N in an interstitial position in zincblende boron phosphide was studied in r2SCAN meta-GGA, where its nearest-neighbor N-B distance (charge state -1) equals 1.39 Å.